DFT (r2SCAN) gives orthorhombic LaPt3Be2 [Imm2] a net magnetic moment μ of 0.00 μB/atom.
DFT (r2SCAN) gives Nb39O40 [R-3] (no spin) a ρ of 7.22 g/cm3, a cohesive energy (E_coh) of 6.83 eV/atom and a density of states at the Fermi level of 0.381 per eV per atom.
DFT (r2SCAN) gives rhombohedral Ti5Os4 [R-3] a ρ of 12.46 g/cm3, a formation energy ΔE_cp relative to the most competing phases of 7 meV atom⁻¹, a cohesive energy (E_coh) of 6.93 eV/atom and a density of states at the Fermi level of 0.28 per eV per atom.
DFT (r2SCAN) predicts that NdTa3O9 [Pmc21] has a ΔH_f of -3.27 eV/atom.
DD-r²SCANH with spin-orbit coupling predicts that tetragonal Ba2AgNb3O10 [I-4m2] has an offset of the lowest direct gap above the band gap computed with DD-r²SCANH of 0.00 eV.
DFT (r2SCAN) gives tetragonal FrLi2Al6Sb3Te6 [P-4m2] a shear modulus of elasticity of 19 GPa and an E-modulus of 48 GPa.
DFT (r2SCAN) predicts that the (100) surface plane of orthorhombic TaPt2 [Cmcm] has a surface energy γ of 2.44 J m⁻².
r²SCAN+U gives trigonal Ni8Ge8Te7SeO48 [P312] a shear modulus of elasticity of 83 GPa and an E-modulus of 212 GPa.